Within LDA, for one domain at 0 K, tetragonal KAlSiS4 [I-4, #82] is found to have a size of the longitudinal piezoelectric coefficient d along c of 0.0 pC/N.
Within a symmetry test for piezoelectricity, monoclinic NaDyTi2O6 [P21/m, #11] is found to have a size of the longitudinal piezoelectric coefficient d along c of 0.0 pC/N, a largest coupling of a longitudinal thickness vibration of 0.0 %, a largest longitudinal piezoelectric strain coefficient of 0.0 pC/N, a largest longitudinal piezoelectric stress coefficient of 0.00 C/m², a largest transverse coefficient e31,f of a clamped film of 0.00 C/m² and a largest longitudinal piezoelectric voltage coefficient of 0 mV m/N.
Within r2SCAN, for one domain at 0 K, Na3Li4Zn3Cl13 [P63] is found to have a size of the longitudinal piezoelectric coefficient d along c of 5.9 pC/N.
Within a symmetry test for piezoelectricity, orthorhombic sodium tin trichloride (NaSnCl3) [Pnma, #62] is found to have a size of the longitudinal piezoelectric coefficient d along c of 0.0 pC/N, a largest coupling of a longitudinal thickness vibration of 0.0 %, a largest longitudinal piezoelectric strain coefficient of 0.0 pC/N, a largest longitudinal piezoelectric stress coefficient of 0.00 C/m², a largest transverse coefficient e31,f of a clamped film of 0.00 C/m² and a largest longitudinal piezoelectric voltage coefficient of 0 mV m/N.
Within r2SCAN+rVV10, for one domain at 0 K, rhombohedral Cs3InGe3Cl12 [R3m, #160] is found to have a size of the longitudinal piezoelectric coefficient d along c of 13.0 pC/N.
Within r2SCAN, for one domain at 0 K, Na2TiSi4O11 [I4] is found to have a size of the longitudinal piezoelectric coefficient d along c of 4.6 pC/N.
Within PBEsol, for one domain at 0 K, PbZrO3 [R3c] is found to have a size of the longitudinal piezoelectric coefficient d along c of 21.3 pC/N.
Within r2SCAN+rVV10, for one domain at 0 K, orthorhombic Li2HgOCl2 [Cmc21, #36] is found to have a size of the longitudinal piezoelectric coefficient d along c of 23.0 pC/N.
Within r2SCAN, for one domain at 0 K, orthorhombic vanadium pentoxide (V2O5) [Pmc21, #26] is found to have a size of the longitudinal piezoelectric coefficient d along c of 34.3 pC/N.
Within r2SCAN+rVV10, for one domain at 0 K, hexagonal Cs6HgSe4 [P63mc, #186] is found to have a size of the longitudinal piezoelectric coefficient d along c of 44.6 pC/N.
monoclinic KHoTi2O6 [C2/m, #12] was studied in a symmetry test for piezoelectricity, where its size of the longitudinal piezoelectric coefficient d along c equals 0.0 pC/N, its largest coupling of a longitudinal thickness vibration equals 0.0 %, its largest longitudinal piezoelectric strain coefficient equals 0.0 pC/N, its largest longitudinal piezoelectric stress coefficient equals 0.00 C/m², its largest transverse coefficient e31,f of a clamped film equals 0.00 C/m² and its largest longitudinal piezoelectric voltage coefficient equals 0 mV m/N.
Na3Li4Be3Cl13 [P63] was studied in PBEsol, for one domain at 0 K, where its size of the longitudinal piezoelectric coefficient d along c equals 3.8 pC/N.
Within r2SCAN, for one domain at 0 K, orthorhombic TiPN3 [Amm2, #38] is found to have a size of the longitudinal piezoelectric coefficient d along c of 4.8 pC/N.
alpha-zinc chloride was studied in r2SCAN+rVV10, for one domain at 0 K, where its size of the longitudinal piezoelectric coefficient d along c equals 0.0 pC/N.
hexagonal RbCaIrH6 [P63mc, #186] was studied in r2SCAN, for one domain at 0 K, where its size of the longitudinal piezoelectric coefficient d along c equals 28.9 pC/N.
Within r2SCAN, for one domain at 0 K, orthorhombic boron oxide (B2O3) [Fdd2, #43] is found to have a size of the longitudinal piezoelectric coefficient d along c of 2.2 pC/N.